DFT results

Task: estimate the PBEsol on HSE06 geometries result for a pair made of manganese replacing gallium and beryllium replacing gallium in alpha-GaN (charge -1, spin 2, about Cs symmetry, nucleus: Ga with 4 N at 1.93 to 1.97 Å, 3.13 Å from the atom with the most spin, mean of 2 alike) (remark: the isotropic part lacks core polarization).
Answer: isotropic ⁶⁹Ga hyperfine coupling a 20.4 MHz and axial ⁶⁹Ga hyperfine coupling b (A∥ = a + 2b) 1.16 MHz